crystal	symmetry	system	functional	d(O–P) to the closest P atom [angstrom]	d(O–In) to the closest In atom [angstrom]	2nd shortest O-In interatomic distance around O [angstrom]	2nd shortest O-P interatomic distance around O [angstrom]	O–P distance (3rd nearest P atom) [angstrom]
zinc-blende InP	F-43m	interstitial O, neutral	HSE06	1.57	2.07	2.93	3.31	3.32